Compound & Case & Method & Remark & log₁₀ of uptake rate on oxidized Co over SiOCH (lower limit, 150 °C) & Upper limit of lg(R_Co,ox/R_SiOCH) at T = 150 °C \\
\hline
wurtzite CoO(0001) with 5.7 bridging OH per nm² (a model of cobalt's native oxide) versus methylated amorphous SiO2 (a model of SiOCH), with 2.8 Si-CH3 and 1.4 OH per nm² & initial uptake of bis(ethylcyclopentadienyl)ruthenium after the inhibitor butanethiol (100 Pa; a layer with a one-molecule gap in each cell wherever it stays), precursor gas at 10 Pa & transition-state theory on optB88-vdW//r²SCAN+rVV10 (no better than guessing on published processes) & r2SCAN+rVV10 missed its lab check on sticking probabilities; first steps on ideal surfaces, not a film's selectivity; one patch of a glass that a learned potential made; the limits are for a further step that takes 1 s or no time; the slab may have a lower form; this approach missed its lab check on selectivity; this method nearly closes the oxide's gap; uptake on SiOCH may be too high; uptake on oxidised Co may be too low & -20.3 & -16.6 \\